Simulation summary

[DFT (r2SCAN)] Ga2SeS2 in Imm2, at 300 K: a-axis κph within one 100 nm crystallite = 11 W m⁻¹ K⁻¹, κL along b in a single 100 nm grain = 4.2 W m⁻¹ K⁻¹, phonon thermal conductivity in the c direction inside one 100 nm grain = 3.2 W m⁻¹ K⁻¹